DFT results

(101) surface of α-cristobalite SiO$_{2}$ bearing 2.4 trimethylsiloxy and 2.4 OH groups per square nanometer, C atom (in a molecule with no bond to the surface; bonded to 3 H and N; one of 2 alike) of intact adsorbed 1,3-dimethylimidazol-2-ylidene, coverage 0.61 per nm²
functional: r2SCAN+rVV10
remark: one of several forms of this termination
bond length C-H: 1.09 Å
bond length C-N: 1.45 Å
height above the adsorbate-free surface's top heavy atom: -1.2 Å

bare W(110) surface, C atom (bonded to 3 H and Ga) of intact adsorbed GaMe3, coverage 0.88 per nm²
functional: r2SCAN+rVV10
remark: at best metastable, as a reacted form is lower
bond length C-H: 1.09 Å
bond length C-Ga: 1.98 Å
height above the adsorbate-free surface's top heavy atom: 3.6 Å